| compound | symmetry | case | experiment | theory | result |
|---|---|---|---|---|---|
| gallium aluminum phosphide Ga₃Al₄P₇ | R3m, no. 160 | R3m configuration, 29% heteroatomic pairs | - | r²SCAN | mass density 3.099 g/cm³; average nearest-neighbor distance 2.366 angstrom; a-axis lattice constant 3.867 angstrom; c-axis length 66.28 angstrom |
| tantalum nitride TaN | P6₃mc, no. 186 | - | TaN (phase not stated): density = 13.8 g/cm³ (given as specific gravity) | GGA-PBE | mass density 12.33 g/cm³; average nearest-neighbor distance 1.977 angstrom; a-axis lattice constant 3.152 angstrom; c-axis length 6.103 angstrom; mean Ta-site bond distance (CN = 4) 2.079 angstrom |
| BeCrN2 | P63/mmc | - | - | GGA-PBEsol | mass density 5.275 g/cm³; average nearest-neighbor distance 1.902 angstrom; a-axis lattice constant 2.625 angstrom; c-axis length 9.394 angstrom; mean Cr-site bond distance (CN = 6) 1.948 angstrom |
| Nd2Li3Ag | R-3m | - | - | GGA-PBEsol | mass density 5.223 g/cm³; average nearest-neighbor distance 2.966 angstrom; a-axis lattice constant 5.558 angstrom; c-axis length 14.88 angstrom; mean Nd-site bond distance (CN = 16) 3.399 angstrom |
| BePb₂S₂Se | P3m1, no. 156 | - | - | r²SCAN | mass density 5.774 g/cm³; average nearest-neighbor distance 2.488 angstrom; a-axis lattice constant 3.775 angstrom; c-axis length 13.20 angstrom; mean Pb-site bond distance (CN = 4) 2.946 angstrom |
| Mn₃Co₂Ni intermetallic | P-3m1, no. 164 | - | - | GGA-PBE | mass density 7.917 g/cm³; average nearest-neighbor distance 2.486 angstrom; a-axis lattice constant 4.070 angstrom; c-axis length 4.991 angstrom; mean Mn-site bond distance (CN = 8) 2.494 angstrom |
| NiPTe₃ | C2/m, no. 12 | - | - | rev-vdW-DF2 | mass density 6.332 g/cm³; average nearest-neighbor distance 2.516 angstrom; a-axis lattice constant 7.011 angstrom; lattice parameter b 11.42 angstrom; c-axis length 6.565 angstrom; angle β between the conventional lattice vectors a and c 109.5 ° |
| platinum silicide PtSi | P6₃mc, no. 186 | - | PtSi (MnP type, Pnma): density = 12.394 g/cm³ (X-ray density) | GGA-PBEsol | mass density 9.795 g/cm³; average nearest-neighbor distance 2.321 angstrom; a-axis lattice constant 3.553 angstrom; c-axis length 6.921 angstrom; d_min(Pt–any atom) 2.321 angstrom |
| Fe₃PtCo intermetallic | P4mm, no. 99 | - | - | GGA-PBEsol | mass density 11.66 g/cm³; average nearest-neighbor distance 2.487 angstrom; a-axis lattice constant 2.755 angstrom; c-axis length 15.81 angstrom; mean Co-site bond distance (CN = 12) 2.532 angstrom |
| hafnium platinum sulfide HfPtS₄ | P2/m, no. 10 | - | - | rev-vdW-DF2 | mass density 6.840 g/cm³; average nearest-neighbor distance 2.452 angstrom; a-axis lattice constant 5.740 angstrom; lattice parameter b 3.603 angstrom; c-axis length 5.895 angstrom; angle β between the conventional lattice vectors a and c 92.14 ° |
| Hf3PtSi4 | Pm | - | - | GGA-PBEsol | mass density 10.66 g/cm³; average nearest-neighbor distance 2.577 angstrom; a-axis lattice constant 5.302 angstrom; lattice parameter b 3.688 angstrom; c-axis length 6.774 angstrom; angle β between the conventional lattice vectors a and c 97.41 ° |
| lanthanum titanium scandium oxide La₂TiScO₆ | P4/mmm, no. 123 | - | - | GGA-PBE | mass density 5.978 g/cm³; average nearest-neighbor distance 2.150 angstrom; a-axis lattice constant 5.676 angstrom; c-axis length 4.023 angstrom; mean Sc-site bond distance (CN = 6) 2.041 angstrom |
| PdSe2 | Pa-3 | -1.5% biaxial strain in the (110) plane | unstrained PdSe2 (distorted pyrite-type orthorhombic, Pbca): density = 6.77 g/cm³ | r²SCAN | mass density 7.312 g/cm³; average nearest-neighbor distance 2.454 angstrom; d_min(Pd–first shell) 2.574 angstrom; maximum distance from Pd to its first-shell neighbors 2.666 angstrom; ε_zz (z normal to the (110) plane) 2.065 % |
| KAlZr2O6 | Amm2 | - | - | r²SCAN | mass density 3.181 g/cm³; average nearest-neighbor distance 1.962 angstrom; a-axis lattice constant 7.306 angstrom; lattice parameter b 5.698 angstrom; c-axis length 8.641 angstrom; mean Al-site bond distance (CN = 5) 1.859 angstrom |
| Fe₂Co₃Pd₃ intermetallic | R-3m, no. 166 | - | - | GGA-PBEsol | mass density 10.10 g/cm³; average nearest-neighbor distance 2.423 angstrom; a-axis lattice constant 4.146 angstrom; c-axis length 20.13 angstrom; mean Pd-site bond distance (CN = 14) 2.698 angstrom |
| BaSrTi2O6 | P4/mmm | - | - | GGA-PBE | mass density 5.456 g/cm³; average nearest-neighbor distance 2.146 angstrom; a-axis lattice constant 3.988 angstrom; c-axis length 7.972 angstrom; mean Ti-site bond distance (CN = 6) 1.994 angstrom |
| calcium titanium tin oxide Ca₂TiSnO₆ | I4/m, no. 87 | - | - | GGA-PBEsol | mass density 4.814 g/cm³; average nearest-neighbor distance 2.051 angstrom; a-axis lattice constant 5.459 angstrom; c-axis length 7.935 angstrom; mean Ca-site bond distance (CN = 12) 2.772 angstrom |
| silver yttrium bromide Ag₃YBr₆ | Fm-3m, no. 225 | - | - | r²SCAN | mass density 4.503 g/cm³; average nearest-neighbor distance 2.966 angstrom; a-axis lattice constant 10.96 angstrom; mean first-shell distance ⟨R⟩ for the Ag site 3.647 angstrom |
| indium gallium phosphide InGa₂P₃ | Imm2, no. 44 | - | - | r²SCAN | mass density 4.382 g/cm³; average nearest-neighbor distance 2.388 angstrom; a-axis lattice constant 3.948 angstrom; lattice parameter b 11.87 angstrom; c-axis length 5.615 angstrom; mean P-site bond distance (CN = 4) 2.427 angstrom |
| NbZrSi₂O₈ | I-4, no. 82 | - | - | GGA-PBE | mass density 5.184 g/cm³; average nearest-neighbor distance 1.752 angstrom; a-axis lattice constant 4.767 angstrom; c-axis length 10.38 angstrom; mean Nb-site bond distance (CN = 8) 2.186 angstrom |
| strontium hafnium tin oxide Sr₂HfSnO₆ | P4/mmm, no. 123 | - | - | r²SCAN | mass density 6.916 g/cm³; average nearest-neighbor distance 2.205 angstrom; a-axis lattice constant 4.095 angstrom; c-axis length 8.140 angstrom; mean Sn-site bond distance (CN = 6) 2.040 angstrom |
| strontium aluminum tin hydride SrAlSnH | P3m1, no. 156 | - | - | r²SCAN | mass density 4.341 g/cm³; average nearest-neighbor distance 2.187 angstrom; a-axis lattice constant 4.494 angstrom; c-axis length 5.126 angstrom; mean Sn-site bond distance (CN = 3) 2.674 angstrom |
| TiSnSi₂O₈ | P3, no. 143 | - | - | GGA-PBE | mass density 2.486 g/cm³; average nearest-neighbor distance 1.712 angstrom; a-axis lattice constant 5.338 angstrom; c-axis length 9.492 angstrom; mean Ti-site bond distance (CN = 4) 1.816 angstrom |
| cubic BaMnO₃ | - | - | BaMnO3 (β, hexagonal, P63/mmc): density = 6.11 g/cm³ (X-ray density) | GGA-PBE | mass density 6.597 g/cm³; average nearest-neighbor distance 2.125 angstrom; a-axis lattice constant 3.925 angstrom; mean Ba-site bond distance (CN = 8) 2.776 angstrom |
| rhombohedral Sb | R-3m, no. 166 | - | density = 6.7 g/cm³ (rhombohedral, 293 K), a = 4.307, c = 11.273 Å (A7, 299 K) | GGA-PBEsol | mass density 6.779 g/cm³; average nearest-neighbor distance 2.925 angstrom; a-axis lattice constant 4.321 angstrom; c-axis length 11.06 angstrom; mean Sb-site bond distance (CN = 6) 3.113 angstrom |
| magnesium titanium selenide MgTiSe₃ | P4mm, no. 99 | - | - | r2SCAN+D3(BJ) | mass density 3.598 g/cm³; average nearest-neighbor distance 2.437 angstrom; a-axis lattice constant 4.942 angstrom; c-axis length 5.841 angstrom; mean first-shell distance ⟨R⟩ for the Se site 2.550 angstrom |
| tin copper oxide SnCuO₂ | P4mm, no. 99 | - | - | PBE+D3(BJ) | mass density 5.803 g/cm³; average nearest-neighbor distance 2.031 angstrom; a-axis lattice constant 3.846 angstrom; c-axis length 4.146 angstrom; mean Cu-site bond distance (CN = 4) 1.954 angstrom |
| Au | - | - | density = 19.3 g/cm³ (pure), a = 4.1 Å (fcc, 298 K) | GGA-PBE | mass density 18.23 g/cm³; a-axis lattice constant 4.155 angstrom |
| Ga₅P₄Sb | I-4, no. 82 | - | - | GGA-PBEsol | mass density 4.588 g/cm³; average nearest-neighbor distance 2.381 angstrom; a-axis lattice constant 8.790 angstrom; c-axis length 5.568 angstrom; mean Ga-site bond distance (CN = 4) 2.413 angstrom |
| mercury magnesium selenide HgMg₂Se₃ | P-3m1, no. 164 | - | - | GGA-PBE | mass density 6.046 g/cm³; average nearest-neighbor distance 2.790 angstrom; a-axis lattice constant 3.976 angstrom; c-axis length 9.751 angstrom; mean Hg-site bond distance (CN = 6) 2.893 angstrom |
| C15 NbCr₂ | - | +2.4% equibiaxial strain in (001) | unstrained NbCr2 (C15, Fd-3m): density = 7.7 g/cm³ (298 K) | GGA-PBEsol | mass density 7.957 g/cm³; average nearest-neighbor distance 2.541 angstrom; d_min(Nb–first shell) 2.785 angstrom; maximum distance from Nb to its first-shell neighbors 2.991 angstrom; ε_zz (z normal to the (001) plane) -3.231 % |
| Y₂ScBN₄ | P2/m, no. 10 | - | - | GGA-PBEsol | mass density 5.044 g/cm³; average nearest-neighbor distance 2.089 angstrom; a-axis lattice constant 5.845 angstrom; lattice parameter b 3.032 angstrom; c-axis length 6.017 angstrom; angle β between the conventional lattice vectors a and c 116.6 ° |